First-principles data

Compound & Symmetry & Case & Method & Remark & Result \\
\hline
Sr2Zn6Ga3 & - & (10-10)-oriented slab, ca. 13 Å thick, in the ordered crystal's own setting, outermost Ga sites occupied by Tl & DFT (LDA) & - & density of states within about 0.2 eV of the Fermi energy 0.368 states/eV per atom \\
YCu4P2 & P42/mnm & (001)-oriented surface, 3.7 Å slab & optB86b-vdW & - & density of states within about 0.2 eV of the Fermi energy 0.472 states/eV per atom \\
Y6MnSn2 & - & (10-10)-oriented slab, slab thickness of about 14 Å, surface indexed in the ordered cell & DFT-HSE06 & - & density of states within about 0.2 eV of the Fermi energy 0.409 states/eV per atom; max. atomic spin moment m_s 4.053 μB \\
SrInP & Pnma & (100) surface, 11.1 Å film & DFT-PBEsol & - & density of states within about 0.2 eV of the Fermi energy 0.419 states/eV per atom \\
hafnium mononitride (HfN) & P63/mmc & (10-10)-oriented surface, 8.1 Å slab & HISS & doubtful & density of states within about 0.2 eV of the Fermi energy 0.250 states/eV per atom \\
Y2ScAg & P4/mmm & (110)-oriented surface, 4.9 Å slab & DFT-r2SCAN & - & density of states within about 0.2 eV of the Fermi energy 1.425 states/eV per atom \\
Cu7In6 & R-3m & (10-11)-oriented surface, 8.9 Å slab & DFT-PBEsol & - & density of states within about 0.2 eV of the Fermi energy 0.313 states/eV per atom \\
La2PdGa & P4/mmm & (110)-oriented surface, 10.3 Å slab & DFT-r2SCAN & doubtful & density of states within about 0.2 eV of the Fermi energy 0.701 states/eV per atom \\
Ti4RuAg & P4/mmm & - & mBEEF & - & density of states within about 0.2 eV of the Fermi energy 0.530 states/eV per atom \\
La5AuSn2 & Pbam & (100)-oriented surface, 12.1 Å slab & DFT-PBEsol & - & density of states within about 0.2 eV of the Fermi energy 1.153 states/eV per atom \\
V3Cr5 & P4/mmm & (110) surface, 6.1 Å film & r2SCAN+rVV10 & - & density of states within about 0.2 eV of the Fermi energy 1.192 states/eV per atom \\
Ta5Mo2 & C2/m & (001)-oriented surface, 14.3 Å slab & DFT-PBEsol & - & density of states within about 0.2 eV of the Fermi energy 0.853 states/eV per atom \\
TiNb4 & C2/m & (100) surface, 20.2 Å film & DFT-r2SCAN & - & density of states within about 0.2 eV of the Fermi energy 1.306 states/eV per atom \\
W8Ru & I4/mmm & (100)-oriented surface, 9.4 Å slab & DFT-PBEsol & - & density of states within about 0.2 eV of the Fermi energy 0.936 states/eV per atom \\
Pd2B & Pnnm & - & vdW-DF & - & density of states within about 0.2 eV of the Fermi energy 0.279 states/eV per atom \\
LaCuIn2 & - & (001)-oriented slab, slab thickness of about 11 Å, surface indexed in the ordered cell & DFT-PBEsol & - & density of states within about 0.2 eV of the Fermi energy 0.698 states/eV per atom \\
VCoNi2Si5 & Imm2 & (100) surface, 5.7 Å film & DFT (LDA) & - & density of states within about 0.2 eV of the Fermi energy 0.506 states/eV per atom \\
YAg2Al2 & P4/nmm & - & DFT (LDA) & - & density of states within about 0.2 eV of the Fermi energy 0.533 states/eV per atom \\
Cu6InSn & P-6m2 & (11-20)-oriented surface, 13.6 Å slab & BEEF-vdW & - & density of states within about 0.2 eV of the Fermi energy 0.344 states/eV per atom \\
Nb4W2Mo3 & P-3m1 & (11-20)-oriented surface, 4.5 Å slab & DFT-r2SCAN & - & density of states within about 0.2 eV of the Fermi energy 1.405 states/eV per atom \\
HfNb2MoC4 & C2/m & - & r2SCAN-L & - & density of states within about 0.2 eV of the Fermi energy 0.436 states/eV per atom \\
LaNiGe & P63/mmc & - & HISS & - & density of states within about 0.2 eV of the Fermi energy 0.524 states/eV per atom \\
Pd5Ag7 & C2/m & (100) surface, 12.9 Å film & WC & - & density of states within about 0.2 eV of the Fermi energy 0.423 states/eV per atom \\
Ni3Bi2Te2 & C2/m & (110)-oriented surface, 11.3 Å slab & DFT (LDA) & - & density of states within about 0.2 eV of the Fermi energy 0.567 states/eV per atom \\